How well do first-principles methods describe Er3Ni6Al2 (Im-3m)?

Lattice constant a. Calculations give 8.849 Å with PBE. Measurements give 8.88 Å (Ce3Ni6Si2 type).